GW (G₀W₀@PBE) predicts that Be3CdO4 (space group #6) (with the lattice vectors of Be3ZnO4) has a computed direct gap E_g,dir of 4.477 eV.
SevenNet-l3i5 (machine-learned potential) predicts that NbSiC2 (space group #186) has a ΔH_f of 0.1 eV/atom.
GW (G₀W₀@PBE) gives SnPtS3Se (space group #156) (+1.6% biaxial strain in (0001), no Poisson relaxation) a computed direct gap E_g,dir of 1.746 eV.
DFT (PBE) predicts that Ca2CoNi6P4 (space group #31) has a largest on-site spin moment of 0.000 μ_B.